Calculated properties

[transition-state theory on optB88-vdW//r2SCAN+rVV10 (no better than guessing on published processes)] bare Cu(111) vs. amorphous Al₂O₃ with 7.2 F per nm², initial uptake of methoxo(methyl)bis(methylcyclopentadienyl)hafnium with no inhibitor, precursor partial pressure 10 Pa (remark: r2SCAN+rVV10 missed its lab check on sticking probabilities; first steps on ideal surfaces, not a film's selectivity; one patch of a glass that a learned potential made; the limits are for a further step that takes 1 s or no time; the slab has a lower form; this approach missed its lab check on selectivity; uptake on Cu(111) may be too high; uptake on fluorinated Al2O3 is rough): lower limit of log10 of the uptake rate on Cu(111) over that on fluorinated Al2O3 (150 °C) = -10.3, lower limit of log10 of the uptake rate on Cu(111) over that on fluorinated Al2O3 (250 °C) = -9.7, lower limit of log10 of the uptake rate on Cu(111) over that on fluorinated Al2O3 (350 °C) = -9.3, upper limit of log10 of the uptake rate on Cu(111) over that on fluorinated Al2O3 (150 °C) = -2.1, upper limit of log10 of the uptake rate on Cu(111) over that on fluorinated Al2O3 (250 °C) = -3.1, upper limit of log10 of the uptake rate on Cu(111) over that on fluorinated Al2O3 (350 °C) = 5.1